Calculated properties

With PBE, we obtain for MnP-type iridium monosilicide a density of states N(E) averaged over approximately E_F ± 0.4 eV of 0.387 states/eV per atom.

Calculations on NiCuIn in P3m1 (under 15 GPa) with RPBE yield a density of states N(E) averaged over approximately E_F ± 0.4 eV of 0.459 states/eV per atom.

With PBE, we obtain for Ru₂CoNiSi₈ in C2/m (+1% (001) biaxial strain) a density of states N(E) averaged over approximately E_F ± 0.4 eV of 0.237 states/eV per atom, a strain energy E_s of 1.991 meV per atom and a mean biaxial stress (tension positive) of 2.440 GPa.

With r²SCAN+rVV10, we obtain for Sb2Sr2CaZn2O8 in I4/mmm a density of states N(E) averaged over approximately E_F ± 0.4 eV of 0.116 states/eV per atom.

With rev-vdW-DF2, we obtain for K₂TlInO₂Se₂ in Pmm2 (strained +2.4% in shear between [100] and [001]) a density of states N(E) averaged over approximately E_F ± 0.4 eV of 0.214 states/eV per atom.

With PBEsol, we obtain for Nb₂TaGeO₈ in Pmm2 (under 8 GPa) a density of states N(E) averaged over approximately E_F ± 0.4 eV of 0.384 states/eV per atom.

With r²SCAN+rVV10, we obtain for Pb₂Si₄CGe₅ in P3m1 (under 1.5 GPa) a density of states N(E) averaged over approximately E_F ± 0.4 eV of 0.308 states/eV per atom.

Calculations on Cu₂NiO₄ in Imma with RPBE yield a density of states N(E) averaged over approximately E_F ± 0.4 eV of 0.659 states/eV per atom.